At the DFT (r2SCAN) level, interstitial-type B defect near the boundary of a SiO2 layer on Si3N4 (1.1 Å into the amorphous Si3N4 from interface 2, bonded to 1 N + 2 O at charge +3, bonded to 1 N + 1 O + 1 Si at charge -1) (remark: one site in one model; a metastable level in HSE06; includes a wider rearrangement of the stack; the same calculation in HSE06 missed its lab check) shows a transition level above valence band of amorphous Si3N4 (+1/0) of 2.07 eV.